Calculated properties

gas-phase dissociative electron attachment e⁻ + MoMe(CO)2 → Mo(CO)2 + CH3⁻; r²SCAN-D4//ωB97X-D3(BJ) (remark: not checked against measurements; a ground state's spin is unsure); thermochemical threshold energy at 0 K 2.60 eV
surface reaction SiHN(CH3)2* → SiN(CH3)2* + H* on the Si-terminated IrSi(011) surface (axes b < a < c); harmonic transition-state theory on optB88-vdW//rev-vdW-DF2 (remark: the same calculation in rev-vdW-DF2 missed its lab check on barriers; the saddle has no imaginary mode on a rigid slab); log10 of the forward rate constant in s⁻¹ (200 °C) 3.0; log10 of the forward rate constant in s⁻¹ (300 °C) 4.9; log10 of the forward rate constant in s⁻¹ (400 °C) 6.3; log10 of the backward rate constant in s⁻¹ (300 °C, per site at unit coverages) 8.2
fluorine-on-oxygen substitutional defect in amorphous indium-gallium-zinc oxide (In:Ga:Zn molar ratio of 4:1:1), fourfold-coordinated O site, originally 2.00 Å from Ga, 2.07 Å from Zn, 2.27 and 2.30 Å from two In; HISS (remark: a learned potential made the glass; not checked against measurements; one site in one model); reaction energy of filling the O vacancy (negative if favourable) (from ½F2, charge +2 when empty and +1 when filled, Fermi level at the conduction band minimum) -4.59 eV
WN (space group Pm-3m), molybdenum hopping between interstitial positions; DFT-r2SCAN (remark: not checked against measurements; a lower path may be missing); migration barrier (in all three dimensions) 5.50 eV; solution energy at the highest saddle (against bulk Mo) 5.90 eV
LaPd2As2 (space group I4/mmm), r2SCAN structure; PBEsol + Boltzmann transport with a constant relaxation time (remark: the same calculation in r2SCAN missed its lab check on Hall coefficients for a constant mean free path); ordinary weak-field Hall coefficient at 295 K (negative if electron-like) (field along a) 2.17 ×10⁻¹⁰ m³/C; ordinary weak-field Hall coefficient at 295 K (negative if electron-like) (field along c) 0.827 ×10⁻¹⁰ m³/C; ordinary weak-field Hall coefficient at 295 K (negative if electron-like) (averaged over directions) 1.72 ×10⁻¹⁰ m³/C
Ni at the Σ3 (112)[1-10] symmetric tilt grain boundary in bcc Mo, most stable site, one solute atom per 0.73 nm²; DFT-r2SCAN; shortest Ni-Mo distance from the solute 2.65 Å; Bader charge of the Ni solute -0.51 e; Voronoi volume of the Ni solute 15.4 Å³
Ba-substituted polar orthorhombic HfO2 with Ba on 3.12% of cation sites and 1.56% of the O sites vacant to compensate it, (001)-oriented film, ε = +1% (biaxial), one Hf31BaO63 special quasirandom structure, monodomain, x1 along the long cell axis, x3 along P referenced to fluorite; DFT-PBEsol (remark: not checked against measurements); elastic constant C11 318 GPa; elastic constant C22 353 GPa; elastic constant C33 349 GPa; elastic constant C23 111 GPa; elastic constant C13 93 GPa; elastic constant C12 111 GPa
Si(110)–SiO2 interface, O atom (bonded to 1 H at 0.99 Å and 2 Si at 1.74 to 1.75 Å; bonded to the added H; 3.5 Å into the amorphous SiO2 from the interface) at interstitial H (charge +1; 4.3 Å into the amorphous SiO2 from the interface) in a stack; r²SCAN ΔSCF on HSE06 geometries (remark: atoms' shifts narrowly missed their lab check; one small model of the interface); core-level O 1s binding-energy shift (relative to the mean line inside the amorphous SiO2 without the defect) 3.73 eV
free-standing (001) slab of tetragonal (P42/nmc) ZrO2 with 8 cation layers, indices referred to a 3.6 × 3.6 × 5.2 Å cell, in-plane lattice parameters optimized, as-cut areas used, clean surfaces; r²SCAN+rVV10 (remark: not checked against measurements; the film left that phase as it relaxed, and what it became depends on the search); mean bond length in cation layer 1 (counted from the surface, mean of both faces) 2.074 Å; mean bond length in cation layer 2 (counted from the surface, mean of both faces) 2.126 Å; mean bond length in cation layer 3 (counted from the surface, mean of both faces) 2.141 Å; mean bond length in cation layer 4 (counted from the surface, mean of both faces) 2.140 Å
the gas-phase dissociative ionization e⁻ + OsH4 → OsH3 + H⁺ + 2 e⁻; B2GP-PLYP-D3(BJ)//ωB97X-D3(BJ) (remark: not checked against measurements); thermochemical threshold energy at 0 K 16.49 eV
zinc-blende GaAs (space group F-43m), iron in an interstitial position (Fe_i), defect conc. 1E20/cm³, zero charge, 2 unpaired e⁻; PBEsol (partly with r²SCAN force constants) + T-matrix and Boltzmann transport (remark: the same calculation in r2SCAN missed its lab check; leaves out scattering by the defect's spin or reorientation); mean phonon-defect scattering rate (0.5 THz) 0.064 ns⁻¹; mean phonon-defect scattering rate (1 THz) 1.6 ns⁻¹; mean phonon-defect scattering rate (1.5 THz) 26 ns⁻¹; mean phonon-defect scattering rate (2 THz) 91 ns⁻¹; mean phonon-defect scattering rate (3 THz) 56 ns⁻¹; mean phonon-defect scattering rate (4 THz) 7.3 ns⁻¹
gas-phase ligand exchange Cu(acac)2 + AlH(CH3)2 → CuH(acac) + Al(acac)(CH3)2, acac: acetylacetonate; ωB97X-D3(BJ); Cu-H distance (new bond in the first product) 1.50 Å; Cu-H Mayer bond order (new bond in the first product) 0.94; Hirshfeld charge on the Cu in the first product 0.52 e; Al-O distance (new bond in the second product) 1.85 Å; Al-O Mayer bond order (new bond in the second product) 1.34; Hirshfeld charge on the Al in the second product 0.50 e